First-principles data

trigonal Bi3W4P3S8 (P3); r²SCAN+rVV10; net moment: 0.0 μB/atom
Zr3Ni3Sb4 (I-43d); r2SCAN; net moment: 0.0 μB/atom
Cr3PdN (Pm-3m); OFR2 (remark: the magnetic order is undecided); net moment: 0.3 μB/atom
Tl5SrTiNbSe8 (P21212); r²SCAN+rVV10; net moment: 0.0 μB/atom
ThHTe (P4/nmm); r2SCAN; net moment: 0.0 μB/atom
tetragonal Fe3Rh (I4/mmm); revTPSS (remark: the magnetic order is undecided); net moment: 0.7 μB/atom; vs measured: Fe0.75Rh0.25 (alloy): saturation moment per atom 2.39 μB (0 K)
MgBeS2 (Pna21); r2SCAN; net moment: 0.0 μB/atom
orthorhombic Hf2N2Te (Immm); r2SCAN; net moment: 0.0 μB/atom
monoclinic NiIr7Si8 (Pm); r2SCAN; net moment: 0.0 μB/atom
hexagonal MoB2 (P63/mmc); r2SCAN; net moment: 0.0 μB/atom
orthorhombic Ac2PdHg (Amm2); r2SCAN; net moment: 0.0 μB/atom
cubic ordered Mg0.75Zn0.25Po (P-43m); r²SCAN+rVV10; net moment: 0.0 μB/atom